DFT results

We ran DFT-HSE06 on PbTiO3 (P2_1/c, monoclinic) and found that its computed minimum vertical gap between the valence and conduction bands is 3.23 eV, its computed band gap with SOC is 2.89 eV and its computed min. direct gap (incl. SOC) is 2.97 eV.
When the 121Sb Mössbauer spectrum of Pt2InSb (P-6m2) is calculated with DFT-r2SCAN, the antimony isomer shift referenced to InSb is 0.04 mm/s, the electric quadrupole interaction parameter eQV_zz for antimony is -0.67 mm/s, the electric field gradient (EFG) V_zz at antimony nuclei is 1.53 ×10²¹ V/m² and the asymmetry parameter η of the Sb EFG tensor is 0.00.
We ran DFT-r2SCAN on Ce3W2N6 (I4/mmm, tetragonal) and found that its density of states at the Fermi level is 0.45 per eV per atom.
We ran DFT-r2SCAN on Sc3MgNi4 (R-3m, rhombohedral) and found that its minimum Sc–Ni interatomic distance is 2.64 Å and its minimum Mg–Ni interatomic distance is 2.72 Å.